Compound	Space group	System	Functional	Remark	Valence band maximum below the vacuum level [eV]
AgZnGaTe3	Cm	(010)-oriented surface	DFT (r2SCAN)	-	5.33
Ca3UO6	R-3	(01-12) surface	DFT (r2SCAN)	-	4.63
Sb2SiS4	R-3m	(0001)-oriented surface	r2SCAN+rVV10	-	5.37
CsTmCdTe3	Cmcm	(010)-oriented surface	r2SCAN+rVV10	4f levels left out	2.77
K4SrI6	R-3c	(11-20)-oriented surface	r2SCAN+rVV10	-	5.91
SbB3O6	C2	(20-1)-oriented surface	DFT (r2SCAN)	-	7.77
ZnNiSi2O6	C2/c	(010) surface	DFT (r2SCAN)	-	6.46
AgCd2GaSe4	I-42m	(102)-oriented surface	r2SCAN+rVV10	-	5.79